Computed values

a-InGaZnO (In:Ga:Zn = 5:1:3), Ga atom (bonded to 4 O at 1.81 to 1.85 Å), quenched, defect-free, sample ID 5 by r2SCAN (remark: such values missed their lab check; a learned potential made the glass) => quadrupole coupling C_Q of ⁷¹Ga -9.8 MHz, field-gradient asymmetry η 0.71
cubic yttrium sesquioxide in Ia-3, Si atom occupying an Y lattice site, Y site with O coordination number 6 and average bond distance 2.28 Å, supercell moment 0 μB for charge +1, 1 μB for charge 0 by HISS (remark: one charge is never the lowest (negative U); such values missed their lab check) => vertical photoionization energy (electron release from charge 0) 2.04 eV
GaAs (gallium monoarsenide), O atom occupying an As lattice site, μ_tot(q = 0) = 1 μB, μ_tot(q = -1) = 0 μB by DD-r²SCAN + one-dimensional multiphonon theory with HSE06 coupling (remark: one charge is never the lowest (negative U); one vibration describes it poorly; the carrier changes its orbital on the way; from an extrapolated curve; such values missed their lab check badly, and real capture can be far faster) => direct multiphonon capture cross-section at 300 K (hole capture at charge -1) 3.4e-14 cm²
Ga-Zn-O in the amorphous phase (Ga:Zn at. ratio 5:1), O atom (bonded to 2 Ga and 1 Zn; 3.27 Å from the defect) at an O vacancy (charge +2; the missing O was bonded to 3 Ga; nearest metals Ga at 2.2 Å, Ga at 2.4 Å, Ga at 2.5 Å, Ga at 2.5 Å and Ga at 2.8 Å) by r2SCAN (remark: not checked against measurements; a learned potential made the glass; includes a lasting rearrangement of the glass; without the cell's charged background, about 0.2 eV higher per unit of positive charge; with the core hole its sign may differ) => initial-state O 1s binding-energy shift (relative to its element's mean in the defect-free film) 0.14 eV, initial-state O 1s binding-energy shift (relative to the same atom without the defect) -0.12 eV
a-InGaZnO (In:Ga:Zn = 2:3:1), O atom (bonded to 3 In and 1 Zn at 1.98 to 2.20 Å), quenched, defect-free, sample ID 5 by HSE06 on r²SCAN geometries (remark: such values missed their lab check; a learned potential made the glass) => quadrupole coupling C_Q of ¹⁷O -2.04 MHz
fluorite calcium difluoride, Y atom occupying a Ca lattice site, total magnetization (μB): 1 for q = 0, 0 for q = -1, metastable minimum for q = 0 by HSE06 (remark: one charge is never the lowest (negative U); such energies were too low in their lab check) => vertical photoionization energy (electron release from charge -1) 2.45 eV, vertical emission energy if radiative (hole capture at charge -1) 6.99 eV
bare rutile GeO2(110), reaction Ge* + Hacac(g) → Ge(acac)* + H* (on O) at a top Ge atom (originally bonded to 5 O), 1.43 nm² cell by rev-vdW-DF2//r²SCAN+rVV10 (remark: not checked against measurements; sensitive to the slab's thickness) => reaction energy of the ligand's uptake -2.12 eV
substrate-free Hf0.5Zr0.5O2 film 6 cation layers thick, cut parallel to the (101) plane of the tetragonal P42/nmc crystal, indexed on a 3.6 × 3.6 × 5.2 Å cell, Hf and Zr in alternate planes, with 2 H2O taken up on each face, doped with 1 Ti for Hf per 45 Å² cell, dopants in the outermost cation layer at the face with the higher vacuum level before doping by LDA on r²SCAN+rVV10 geometries (remark: not checked against measurements) => solution energy (taking up rutile TiO2 and giving off monoclinic HfO2) -0.058 eV per Ti
Ga-Zn-O in the amorphous phase (Ga:Zn at. ratio 1:1), O atom (bonded to 1 Ga and 2 Zn at 1.86 to 1.96 Å), quenched, defect-free, sample ID 8 by r2SCAN (remark: such values missed their lab check; a learned potential made the glass) => quadrupole coupling C_Q of ¹⁷O 5.15 MHz, field-gradient asymmetry η 0.28
CH2CH* → C2H2* + H* on Co/Si-terminated CoSi2(110) by optB88-vdW//rev-vdW-DF2 (remark: not checked against measurements) => reaction energy (each species adsorbed separately) 0.18 eV
one Ge adatom on bare c-TaN(100) (distorted) by RPBE (remark: not checked against measurements; a soft, vacancy-free slab, unlike the real crystal) => adsorption energy from the free atom (negative if bound) -3.174 eV
clean (10-10)-oriented GaN surface, C atom (in C3H7O; bonded to 3 H and C; C-C 1.53 Å) of reacted iPrOH (split into C3H7O (on Ga) and H (on N)), surface coverage 1.01 nm⁻² by PBEsol ΔSCF on r²SCAN+rVV10 geometries (remark: not checked against measurements; other products may be lower) => core-level C 1s binding-energy shift (relative to C bonded to 3 H and C in gaseous iPrOH, a mean over 2 such atoms) -1.37 eV
β-Si3N4(0001) surface with 6.0 NH2/nm² and 6.0 NH/nm², reaction NH2* + H2O2 → OOH* + NH3 (surface group's replacement), A_cell = 1.50 nm² by HSE06-D3(BJ)//r²SCAN+rVV10 => calculated gap of the thin slab with its surface states (before the step) 4.14 eV, highest occupied level of the slab (before the step, relative to vacuum) -4.86 eV, lowest unoccupied level of the slab (before the step, relative to vacuum) -0.72 eV, calculated gap of the thin slab with its surface states (after the step, with any gaseous product gone) 4.08 eV, highest occupied level of the slab (after the step, with any gaseous product gone, relative to vacuum) -4.90 eV, lowest unoccupied level of the slab (after the step, with any gaseous product gone, relative to vacuum) -0.82 eV
amorphous InGaZnO4 with 6.9 OH per nm², C atom (in a molecule with no bond to the surface; bonded to H, 2 C and Ru; one of 10 alike) of intact adsorbed RuCp2, coverage 0.86 per nm² by r²SCAN ΔSCF on r²SCAN+rVV10 geometries (remark: its lab check passed, but had no case like this; one small patch, and a learned potential made the glass; the surface is metastable, as it has a lower form) => core-level C 1s binding energy (from the vacuum level of the adsorbate-free surface, calibrated to one measured line) 289.60 eV
amorphous In-Zn oxide (In:Zn = 5:1), 102 O atoms, defect-free, quenched sample 6 by r2SCAN (remark: not checked against measurements; a learned potential made the glass) => standard deviation over atoms of the initial-state O 1s shift 0.31 eV, lowest initial-state O 1s binding-energy shift (relative to their mean) -0.86 eV, highest initial-state O 1s binding-energy shift (relative to their mean) 0.65 eV
Ga-Zn-O in the amorphous phase (Ga:Zn at. ratio 2:1), Ga atom (bonded to 4 O at 1.82 to 1.85 Å), quenched, defect-free, sample ID 8 by HSE06 on r²SCAN geometries (remark: such values missed their lab check; a learned potential made the glass) => quadrupole coupling C_Q of ⁷¹Ga -8.0 MHz